Calculated properties

Compound; Symmetry; System; Method; Result
PtAl2; I4/mmm; -; PET-OMat-S (machine-learned potential); lowest zone-center optical phonon frequency (negative if imaginary) 147.0 cm⁻¹
tetragonal InAlSb2; No. 115; pressure: 2 GPa; DFT (r2SCAN); lowest zone-center optical phonon frequency (negative if imaginary) 49.49 cm⁻¹
tetragonal LiO4I; No. 88; -; DFT-PBE; "lowest zone-center optical phonon frequency (negative if imaginary) 34.48 cm⁻¹; average ε∞ 2.955; polarization-averaged long-wavelength refractive index 1.719; optical anisotropy Δn (ne − no) 0.010"
cubic Cs2TeBrF6; No. 225; -; PET-MAD-S 1.6 (machine-learned potential); lowest zone-center optical phonon frequency (negative if imaginary) -72.52 cm⁻¹
tetragonal Ga4P3As; No. 115; -; GFN1-xTB (tight binding); lowest zone-center optical phonon frequency (negative if imaginary) 65.73 cm⁻¹
tetragonal Na4MgAg; No. 97; -; PET-OMAD-S (machine-learned potential); lowest zone-center optical phonon frequency (negative if imaginary) 43.72 cm⁻¹
h-boron nitride; -; -1% uniaxial strain parallel to [1-100]; vdW-DF-cx; lowest zone-center optical phonon frequency (negative if imaginary) 50.36 cm⁻¹
tetragonal NaLuVO4; No. 107; -; PET-OMat-S (machine-learned potential); lowest zone-center optical phonon frequency (negative if imaginary) -114.2 cm⁻¹